Calculated properties

r²SCAN predicts that NaCN<sub>2</sub>H (sodium hydrogen cyanamide) [Pbcm] has a Pugh's ratio B/G of 1.87, a longitudinal speed of sound of 5.36 km/s, a transverse elastic wave velocity v<sub>t</sub> of 2.99 km/s, an average elastic wave velocity v<sub>m</sub> of 3.33 km/s, a Θ<sub>D</sub> of 439 K and a κ<sub>min</sub> of 1.2 W/mK.

r²SCAN gives RhRu<sub>3</sub>La<sub>2</sub>Si<sub>4</sub> [P-4m2] an average partial charge on lanthanum by Bader partitioning of 1.60 e, an average partial charge on ruthenium by Bader partitioning of -1.00 e, an average partial charge on rhodium by Bader partitioning of -1.04 e and an average partial charge on silicon by Bader partitioning of 0.21 e.

r²SCAN predicts that RhMg<sub>4</sub>Ge [C2/c] has a computed VBM–CBM gap of 0.00 eV.

r²SCAN predicts that NdBa<sub>2</sub>SbO<sub>6</sub> [R-3] has an electron effective mass of 0.49 m_e.

r²SCAN predicts that AlNbP<sub>2</sub>O<sub>12</sub>S [Cc] has a ⟨V<sub>Bader</sub>⟩(Al) of 3.2 Å3, a ⟨V<sub>Bader</sub>⟩(Nb) of 8.9 Å3, a ⟨V<sub>Bader</sub>⟩(P) of 2.8 Å3, a ⟨V<sub>Bader</sub>⟩(S) of 3.3 Å3 and a ⟨V<sub>Bader</sub>⟩(O) of 15.9 Å3.

HSE06 gives Li2SrYF8 [I-4] a computed VBM–CBM gap of 0.00 eV.

r²SCAN gives Nb<sub>3</sub>Sr<sub>2</sub>KO<sub>9</sub> [P-3m1] a real part of the dielectric function at 633 nm of -0.31 and an imaginary part of the dielectric function at 633 nm of 0.23.

r²SCAN gives Ba<sub>2</sub>TiO<sub>4</sub> (barium orthotitanate) [I4/mmm] a V<sub>zz</sub> at the Ba nucleus of -0.93 ×10²¹ V/m², a η of the EFG at Ba of 0.00, a modulus of the barium nuclear quadrupole coupling e²Qq/h of 5.31 MHz, a highest nuclear quadrupole resonance frequency of barium of 2.65 MHz, a V<sub>zz</sub> at the Ti nucleus of -3.98 ×10²¹ V/m² and a η of the EFG at Ti of 0.00.